First-principles data

| Crystal | Case | Method | Remark | Infrared intensity (per cell, field normal to the surface) [km/mol] |
|---|---|---|---|---|
| otherwise H-covered Si(001)-2×1 | band of the wag of SiH2 bonded to two Si (mixed with the bend of SiH bonded to Cl and two Si; one mode per cell) at the reacting site before the step Cl* + H* → HCl(g) (with one atom from each of two neighbouring top atoms that aren't dimerised (SiH-Cl and SiH-H); each site atom also has an outer H), 2.4 nm² cell | DFT (PBEsol) | not checked against measurements | 0.0 |